Simulation summary

We ran DFT (r2SCAN) on an O atom (bonded to 1 In and 2 Zn at 1.93 to 2.17 Å) in a-InGaZnO4 cooled at a rate of 270 × 10¹² K/s (sample 4, generated by quenching, no defect introduced) (remark: such values missed their lab check; a learned potential made the glass) and found that its quadrupole coupling C_Q of ¹⁷O is -3.27 MHz and its field-gradient asymmetry η is 0.79. We ran DFT (r2SCAN) on an O atom (bonded to 2 In and 1 Ga; 3.00 Å from the defect) at an O vacancy (charge +2; the missing O was bonded to 3 In; nearest metals In at 2.3 Å, In at 2.5 Å, In at 3.0 Å, In at 3.2 Å and In at 3.5 Å) in amorphous In-Ga-Zn oxide (In:Ga:Zn = 10:1:1) (remark: such values missed their lab check; a learned potential made the glass) and found that its quadrupole coupling C_Q of ¹⁷O is 5.43 MHz and its field-gradient asymmetry η is 0.51. We ran DFT (r2SCAN) on an O atom (bonded to 1 Ga and 2 Zn; to 1 Ga and 3 Zn without the defect; 2.58 Å from the defect) at interstitial H (charge +1; as a hydroxyl; nearest metals Ga at 2.4 Å, Ga at 2.5 Å, Zn at 2.8 Å, Zn at 2.9 Å and Zn at 3.3 Å) in amorphous gallium zinc oxide with an atomic Ga:Zn ratio of 2:1 (remark: such values missed their lab check; a learned potential made the glass; includes a lasting rearrangement of the glass) and found that its quadrupole coupling C_Q of ¹⁷O is 5.01 MHz and its field-gradient asymmetry η is 0.66. We ran HSE06 on r2SCAN geometries on an O atom (bonded to 1 Ga and 2 Zn at 1.82 to 2.08 Å) in amorphous In-Ga-Zn oxide (In:Ga:Zn = 1:1:4) (defect-free, quenched sample 1) (remark: such values missed their lab check; a learned potential made the glass) and found that its quadrupole coupling C_Q of ¹⁷O is 3.66 MHz. When an O atom (bonded to 4 Ga at 1.84 to 2.25 Å) in non-crystalline Ga2O3 (sample 2, generated by quenching, no defect introduced) is calculated with HSE06 on r2SCAN geometries (remark: such values missed their lab check; a learned potential made the glass), the quadrupole coupling C_Q of ¹⁷O is 4.47 MHz. We ran HSE06 on r2SCAN geometries on an O atom (bonded to 3 In; 2.72 Å from the defect) at interstitial H (charge -1; as a hydroxyl; nearest metals Zn at 2.6 Å, In at 2.6 Å, Zn at 3.0 Å, In at 3.0 Å and In at 3.2 Å) in a-InGaZnO (In:Ga:Zn = 5:1:3) (remark: such values missed their lab check; a learned potential made the glass; it may ionize in a larger cell; metals trap two of the electrons, and in HSE06 such forms are almost never as stable as charge +1; includes a lasting rearrangement of the glass) and found that its quadrupole coupling C_Q of ¹⁷O is 4.90 MHz. We ran HSE06 on r2SCAN geometries on an O atom (bonded to 4 In at 2.07 to 2.43 Å) in amorphous indium gallium oxide with an atomic In:Ga ratio of 3:1 (sample 3, generated by quenching, no defect introduced) (remark: such values missed their lab check; a learned potential made the glass) and found that its quadrupole coupling C_Q of ¹⁷O is -2.62 MHz. When an O atom (bonded to 1 Ga and 2 Zn; 2.81 Å from the defect) at interstitial H (charge -1; as H on metal; nearest metals Ga at 1.7 Å, Zn at 1.8 Å, Ga at 2.2 Å, Ga at 2.6 Å and In at 3.5 Å) in a-InGaZnO (In:Ga:Zn = 1:3:6) is calculated with LAK on r2SCAN geometries (remark: such values missed their lab check; a learned potential made the glass; usually not the lowest form at this charge), the quadrupole coupling C_Q of ¹⁷O is 4.00 MHz. When an O atom (bonded to 1 Ga and 2 Zn; 3.14 Å from the defect) at an O vacancy holding one H (charge +1; as H on metal; the missing O was bonded to 2 Ga and 1 Zn; nearest metals Ga at 1.8 Å, Ga at 2.1 Å, Ga at 3.2 Å, Zn at 3.4 Å and Zn at 3.4 Å) in amorphous In-Ga-Zn oxide (In:Ga:Zn = 1:1:2) is calculated with LAK on r2SCAN geometries (remark: such values missed their lab check; a learned potential made the glass; includes a lasting rearrangement of the glass), the quadrupole coupling C_Q of ¹⁷O is 5.54 MHz. When an O atom (bonded to 1 In, 1 Ga and 1 Zn; 2.75 Å from the defect) at interstitial H (charge +1; as a hydroxyl; nearest metals In at 2.6 Å, Ga at 2.6 Å, In at 2.7 Å, Ga at 2.8 Å and In at 2.8 Å) in a-InGaZnO (In:Ga:Zn = 2:1:1) is calculated with HSE06 on r2SCAN geometries (remark: such values missed their lab check; a learned potential made the glass), the quadrupole coupling C_Q of ¹⁷O is 5.42 MHz.